Compound; Symmetry; Functional; Result
ScY2GaN4; #166; DFT (PBEsol); "orientationally averaged effective hole mass (harmonic average) 0.561 m_0; polycrystalline shear modulus in the Voigt-Reuss-Hill approximation 86.81 GPa; VRH Young's modulus 225.6 GPa; C11 334.2 GPa; C12 132.8 GPa"
HfTiCN; P3m1; r²SCAN+D3(BJ)-ATM; "D(E) averaged from about 0.2 eV below to about 0.2 eV above EF 0.475 states/eV per atom; average band velocity magnitude at EF 3.581 10⁵ m/s"